First-principles data

- triclinic Nb₄NiPdS₈ (space group P-1, no. 2): optPBE-vdW density of states within about 0.4 eV of the Fermi energy 0.613 states/eV per atom